DFT results

crystal  system  theory  remark  mean length of the Ge atom's bonds to the host (in the top atomic layer) [Å]
clean diamond(001)-(2×1) surface  neutral Ge atom on C's site, 1.01 nm² cell  r²SCAN+rVV10  includes a rearrangement of the surface  2.07